Calculated properties

tantalum disilicide (P6222, No. 180), vacancy-mediated migration of In, on Si's site, paired with a vacancy of Si by optB86b-vdW on r2SCAN geometries (remark: not checked against measurements) → solute-vacancy binding energy (positive if they attract) 0.23 eV
tantalum (Im-3m, No. 229), vacancy-mediated migration of K, on Ta's site, paired with a vacancy of Ta by optB86b-vdW on r2SCAN geometries (remark: not checked against measurements; may not be converged with the cell's size) → solute-vacancy binding energy (positive if they attract) 1.64 eV
Al3Ru2 (I4/mmm, No. 139), vacancy-mediated migration of vanadium, on Ru's site, paired with a vacancy of Ru by r2SCAN meta-GGA (remark: not checked against measurements) → solute-vacancy binding energy (positive if they attract) 0.14 eV
Al3Ni2 (P-3m1, No. 164), vacancy-mediated migration of Fe, on Al's site, paired with a vacancy of Al by PBEsol on r2SCAN geometries (remark: not checked against measurements) → solute-vacancy binding energy (positive if they attract) 0.10 eV